crystal	symmetry	theory	remark	E_mix (ref. IrCo4Ni and IrCo4Pt, both C2) [meV atom⁻¹]
Co8Ir2NiPt	C2, No. 5	r²SCAN	doubtful: it includes the strain energy of another functional's geometry	1.882